1. Bi2OSe2 in C2/m, monoclinic: r²SCAN+D3(BJ) mean first-shell distance ⟨R⟩ for the Se site 2.804 Å
2. Mo2GaC MAX phase in P63/mmc, +1% biaxial strain in the (0001) plane: TASK N(E) within ~0.2 eV of E_F 0.515 states/eV per atom
3. PtCoB2 in Amm2, orthorhombic, lattice parameters set to CoNiB2 values: hybrid DFT (HSE06) lowest q = 0 optical phonon frequency ν_opt (minus sign if imaginary) 249.9 cm^-1
4. AlGaCaSe2S2 in P2_1, monoclinic, (010) biaxial strain, ε = -0.8%: hybrid DFT (HSE06) computed band gap 2.3 eV
5. ordered Mg0.5Cd0.5S0.75Se0.25 in P3m1, trigonal: DFT (PBEsol) zero-frequency electronic refractive index (directional average) 2.309
6. SrLi2GeSe2S2 in Fmm2, orthorhombic: AM05 enthalpy of formation -1.2 eV atom⁻¹
7. Al3CoSc3Ge2 in P-62m, hexagonal, (10-10) biaxial strain, ε = +0.5%: SevenNet-l3i5 (machine-learned potential) ΔE vs. the undeformed cell 0.425 meV atom⁻¹, average of the two in-plane principal stresses (tension taken as positive) 0.798 GPa
8. ordered Sn0.25Ge0.75 in R-3m, rhombohedral, +2% uniaxial deformation along [11-20]: DFT (PBEsol) lowest q = 0 optical phonon frequency ν_opt (minus sign if imaginary) 36.31 cm^-1